Calculated properties

amorphous InGaZnO4, 10 non-hydroxyl O atoms (those within 4 Å of the defect) at interstitial H (charge -1; as a hydroxyl; nearest metals Zn at 2.5 Å, Ga at 2.7 Å, Zn at 2.7 Å, In at 2.8 Å and Zn at 2.8 Å)
functional: r2SCAN
remark: not checked against measurements; a learned potential made the glass; metals trap two of the electrons, and in HSE06 such forms are almost never as stable as charge +1; includes a lasting rearrangement of the glass; without the cell's charged background, about 0.2 eV higher per unit of positive charge
mean initial-state O 1s core-level shift (CLS) in binding energy vs. the same atoms without the defect: 0.13 eV

HfO2 on Ga-terminated GaAs(001), model's 50 O atoms bonded to three Hf in the amorphous HfO2 in a stack
functional: PBEsol on HSE06 geometries
remark: atoms' shifts narrowly missed their lab check; one small model of the interface
mean O 1s chemical shift (initial state) from the average binding energy in the bulk-like region of the amorphous HfO2: -0.06 eV
lowest initial-state shift ΔE_B of the O 1s level relative to its mean in the interior of the amorphous HfO2: -0.58 eV
upper end of the range of initial-state O 1s binding-energy shifts from the average line inside the a-HfO2: 0.39 eV

amorphous In-Ga-Zn-O (In:Ga:Zn = 4:1:1), 11 O atoms (those within 4 Å of the defect) at interstitial H (charge -1; as H on metal; nearest metals In at 1.8 Å, Zn at 2.1 Å, In at 2.6 Å, Zn at 2.8 Å and In at 3.0 Å)
functional: r2SCAN
remark: not checked against measurements; a learned potential made the glass; usually not the lowest form at this charge; without the cell's charged background, about 0.2 eV higher per unit of positive charge
mean initial-state O 1s core-level shift (CLS) in binding energy vs. the same atoms without the defect: -0.09 eV

HfO2 layer on the (001) surface of silicon, model's 2 O atoms bonded to two Hf in the amorphous HfO2 in a stack
functional: PBEsol on HSE06 geometries
remark: atoms' shifts narrowly missed their lab check; one small model of the interface
mean O 1s chemical shift (initial state) from the average binding energy in the bulk-like region of the amorphous HfO2: -0.53 eV
lowest initial-state shift ΔE_B of the O 1s level relative to its mean in the interior of the amorphous HfO2: -0.84 eV
upper end of the range of initial-state O 1s binding-energy shifts from the average line inside the a-HfO2: -0.21 eV

amorphous In-Ga-O with In:Ga = 1:1, 12 O atoms (those within 4 Å of the defect) at interstitial H (charge -1; as H on metal; nearest metals Ga at 1.6 Å, In at 1.8 Å, Ga at 3.3 Å, In at 3.3 Å and In at 3.5 Å)
functional: r2SCAN
remark: not checked against measurements; a learned potential made the glass; usually not the lowest form at this charge; includes a lasting rearrangement of the glass; without the cell's charged background, about 0.2 eV higher per unit of positive charge
mean initial-state O 1s core-level shift (CLS) in binding energy vs. the same atoms without the defect: -0.19 eV

amorphous Ga-Zn-O with Ga:Zn = 5:1, 14 O atoms (those within 4 Å of the defect) at an O vacancy (charge +2; the missing O was bonded to 2 Ga and 2 Zn; nearest metals Ga at 2.2 Å, Ga at 2.4 Å, Zn at 2.5 Å, Zn at 2.7 Å and Ga at 3.0 Å)
functional: r2SCAN
remark: not checked against measurements; a learned potential made the glass; includes a lasting rearrangement of the glass; without the cell's charged background, about 0.2 eV higher per unit of positive charge
mean initial-state O 1s core-level shift (CLS) in binding energy vs. the same atoms without the defect: 0.39 eV

amorphous In-Ga-Zn-O (In:Ga:Zn = 1:3:2), 12 O atoms (those within 4 Å of the defect) at an O vacancy (charge 0; the missing O was bonded to 2 In and 1 Ga; nearest metals Ga at 1.6 Å, In at 1.7 Å, In at 2.2 Å, Zn at 2.7 Å and Ga at 2.7 Å)
functional: r2SCAN
remark: not checked against measurements; a learned potential made the glass
mean initial-state O 1s core-level shift (CLS) in binding energy vs. the same atoms without the defect: -0.12 eV